First-principles data

Compound & Case & Functional & Remark & NQCC C_Q for ¹⁷O [MHz] \\
\hline
non-crystalline InGaZnO$_{4}$ formed by cooling at 270 kelvin per picosecond & O atom (bonded to 2 In and 1 Ga; 2.56 Å from the defect) at an O vacancy holding two H (charge 0; as two H on metals; the missing O was bonded to 2 In and 2 Ga; nearest metals Ga at 1.8 Å, In at 2.1 Å, Ga at 2.4 Å, In at 2.5 Å and In at 3.6 Å) & HSE06 on r2SCAN geometries & such values missed their lab check; a learned potential made the glass & 5.44 \\